Compound  Space group  Method  Volume per atom [Å^3/atom]
monoclinic InGa4AlN6  Cm  MACE-MPA-0 (machine-learned potential)  12.1